Computed values

* TaVC2 (P3, #143), neutral C self-interstitial (C_i), pure-element reservoirs, 36-atom supercell: PET-MAD-S 1.6 (machine-learned potential) formation energy E_f 0.36 eV
* RuNi2Cu (P-6m2), neutral Ni vacancy, 36-atom cell, from the pure elements: PET-OMat-S (machine-learned potential) formation energy E_f 1.55 eV